DFT results

Within r²SCAN+rVV10, a Pca2_1 Hf$_{0.5}$Zr$_{0.5}$O$_2$(111) ferroelectric capacitor with V(111) electrodes under short-circuit boundary conditions (6 cation planes thick, ordered alloy, bcc V strained to fit the film, abrupt single-domain model, polarization counted from cubic fluorite, at the interface that the polarization points toward) (remark: not checked against measurements; an electrode reconstructed) is found to have a distance along the interface normal from the film's last cations to the 1st electrode layer of 2.31 Å, an intralayer buckling of the electrode's 1st layer of 0.37 Å, a net charge of the nearer electrode half by Bader partitioning, normalised to interface area of 1.49 e/nm², a ⟨q$_{Bader}$⟩ of the film's outermost O atoms of -1.37 e and a maximum vertical offset Δz of the film's O from its outermost cations (positive toward the electrode) of 1.05 Å.